Calculated properties

cubic gallium phosphide, chromium incorporated on the gallium sublattice (CrGa), charge 0, spin 3/2, about C3v symmetry, nucleus: Ga with 4 P at 2.36 to 2.38 Å, 3.83 Å from the atom with the most spin, mean of 6 alike by DD-PBE0 on HSE06 geometries (remark: the isotropic part lacks core polarization) -> isotropic hyperfine parameter a(⁶⁹Ga) 24.2 MHz, axial hyperfine coupling constant b of ⁶⁹Ga (with A∥ = a + 2b) 0.66 MHz
rutile SnO2 in P42/mnm, Ga on Sn's site next to interstitial H, charge +1, spin 1/2, about C1 symmetry, nucleus: Ga with 6 O at 1.88 to 2.25 Å, part of the defect, 2.25 Å from the atom with the most spin by hybrid DFT (HSE06) (remark: the isotropic part lacks core polarization) -> isotropic hyperfine parameter a(⁶⁹Ga) -18.5 MHz, axial hyperfine coupling constant b of ⁶⁹Ga (with A∥ = a + 2b) 0.36 MHz
β-gallium oxide in C2/m, No. 12, germanium incorporated on the gallium sublattice adjacent to zinc incorporated on the gallium sublattice (GeGa–ZnGa), charge +1, spin 1/2, on the Ga site with 4 O at a mean 1.84 Å and the Ga site with 4 O at a mean 1.84 Å, about C1 symmetry, nucleus: Ga with 4 O at 1.82 to 1.87 Å, 3.23 Å from the atom with the most spin by DD-PBE0 on HSE06 geometries (remark: the isotropic part lacks core polarization) -> isotropic hyperfine parameter a(⁶⁹Ga) -25.1 MHz, axial hyperfine coupling constant b of ⁶⁹Ga (with A∥ = a + 2b) 0.55 MHz
wurtzite GaN in P63mc, Mg on Ga's site next to Mn on Ga's site, charge +1, spin 1, about Cs symmetry, nucleus: Ga with 4 N at 1.93 to 2.05 Å, 3.19 Å from the atom with the most spin by DD-PBE0 on HSE06 geometries (remark: the isotropic part lacks core polarization) -> isotropic hyperfine parameter a(⁶⁹Ga) 24.2 MHz, axial hyperfine coupling constant b of ⁶⁹Ga (with A∥ = a + 2b) 1.67 MHz
zinc-blende gallium arsenide, carbon incorporated on the arsenic sublattice adjacent to a vacancy on the arsenic sublattice (CAs–VAs), charge -1, spin 1/2, about C1 symmetry, nucleus: Ga with 3 As at 2.50 to 2.61 Å and 1 Ga at 2.84 Å, 3.56 Å from the atom with the most spin by hybrid DFT (HSE06) (remark: this charge is never the stable one; the isotropic part lacks core polarization) -> isotropic hyperfine parameter a(⁶⁹Ga) 277 MHz, axial hyperfine coupling constant b of ⁶⁹Ga (with A∥ = a + 2b) 9.03 MHz
rock-salt magnesium oxide, gallium incorporated on the magnesium sublattice adjacent to hydrogen at an interstitial site (Ga_Mg–H_i), charge +1, spin 1/2, about C4v symmetry, nucleus: Ga with 1 H at 1.70 Å and 5 O at 1.85 to 2.12 Å, part of the defect, 1.7 Å from the atom with the most spin by DD-PBE0 on HSE06 geometries (remark: this charge is never the stable one; the isotropic part lacks core polarization) -> isotropic hyperfine parameter a(⁶⁹Ga) 4188 MHz, axial hyperfine coupling constant b of ⁶⁹Ga (with A∥ = a + 2b) 72.5 MHz
α-alumina, gallium incorporated on the aluminum sublattice adjacent to the oxygen self-interstitial (Ga_Al–O_i), charge +1, spin 1/2, about C1 symmetry, nucleus: Ga with 5 O at 1.82 to 2.07 Å, part of the defect, 2.5 Å from the atom with the most spin by r²SCAN on HSE06 geometries (remark: the isotropic part lacks core polarization; in a test radical the isotropic part was over 25% off the all-electron value) -> isotropic hyperfine parameter a(⁶⁹Ga) -10.8 MHz, axial hyperfine coupling constant b of ⁶⁹Ga (with A∥ = a + 2b) -0.74 MHz